[ωB97M-V/SMD//B3LYP-D4 with no outer waters] aqueous [TiF2(OH)3(H2O)]⁻, distorted octahedral, singlet: lowest Ti–F bond order (Wiberg) = 0.58, largest Ti–F Wiberg bond order = 0.61, minimum Ti–OH Wiberg bond order = 0.78, WBI_max(Ti–OH) = 0.90, Wiberg bond index (WBI) of the Ti–water bond = 0.15